Task: estimate the HSE06 hybrid DFT result for the W_Hf–Y_Hf pair in ZrHfO4 (Pc) (polar orthorhombic phase, Hf and Zr in alternate (001) planes, charge -1, spin 1, about C1 symmetry, nucleus: W with 7 O at 2.03 to 2.29 Å, part of the defect and with the most spin) (remark: transition-metal guests' couplings missed their lab check; the orbital term is left out, and may be large; the isotropic part lacks core polarization; in a test radical the isotropic part was over 25% off the all-electron value).
Answer: axial hyperfine parameter b for ¹⁸³W (with A∥ = a + 2b) 9.44 MHz

Q: What does HSE06 hybrid DFT give for W_i in wurtzite GaN (charge +2, spin 1, about Cs symmetry, nucleus: W with 4 N at 1.96 to 2.54 Å and 1 Ga at 2.38 Å, part of the defect and with the most spin) (remark: transition-metal guests' couplings missed their lab check; the orbital term is left out, and may be large; the isotropic part lacks core polarization; in a test radical the isotropic part was over 25% off the all-electron value)?
A: The axial hyperfine parameter b for ¹⁸³W (with A∥ = a + 2b) is 14.0 MHz.